Simulation summary

Within PBEsol, a 3-atom zinc cluster adsorbed on the α-cristobalite SiO$_2$(101) surface bearing 2.4 trimethylsiloxy and 2.4 OH groups per nm² (lowest form found, unreacted with the surface) (remark: the same calculation in r2SCAN+rVV10 missed its lab check; an atom lies within the surface; includes the cost of raising sunken adatoms to the surface) is found to have an island binding energy per atom with respect to well-separated adatoms (> 0 if bound) of 0.19 eV.